hexagonal sodium lithium arsenide Na₂LiAs (P6₃/mmc)
functional: DFT (r2SCAN)
effective mass of electrons: 0.16 m_0

trigonal thallium manganese chromium iodide TlMnCrI₆ (P312)
functional: r2SCAN+U+rVV10
effective mass of electrons: 1.10 m_0

Mg3FeO4 (P-1)
functional: r2SCAN+U
effective mass of electrons: 6.60 m_0

monoclinic O₁₅P₅Sn₂ (Pc)
functional: DFT (r2SCAN)
effective mass of electrons: 24.00 m_0

KLiGeCl4 (P21/m)
functional: r2SCAN+rVV10
effective mass of electrons: 0.85 m_0

monoclinic cesium plutonium chloride Cs₄PuCl₇ (C2/m)
functional: r2SCAN+rVV10
effective mass of electrons: 11.00 m_0

tetragonal barium strontium fluoride Ba₃SrF₈ (I4/mmm)
functional: DFT (r2SCAN)
effective mass of electrons: 0.59 m_0

rhombohedral manganese zirconium tin oxide Mn₂ZrSnO₆ (R3)
functional: r2SCAN+U
effective mass of electrons: 0.40 m_0

AgAlCl4 (I-4)
functional: r2SCAN+rVV10
effective mass of electrons: 0.46 m_0

tetragonal BNaO₄Zn₂ (I4̄2m)
functional: DFT (r2SCAN)
effective mass of electrons: 0.37 m_0

RaGa2Br6 (R3)
functional: r2SCAN+rVV10
effective mass of electrons: 1.30 m_0

rhombohedral potassium barium neptunium sulfide KBa₃NpS₆ (R3̄c)
functional: r2SCAN+rVV10
effective mass of electrons: 4.60 m_0